Calculated properties

Q: What does ωB97M-V/SMD//B3LYP-D4 give for the aqueous reaction SiHF(SiH3)2 + H2O → SiF(OH)(SiH3)2 + H2 (undissociated molecules at 1 mol/L in pure water, no explicit solvent) (remark: checked against only a few measurements)?
A: The reaction Gibbs energy Δ_rG at 25 °C is -75.1 kJ/mol and the reaction electronic energy is -63.4 kJ/mol.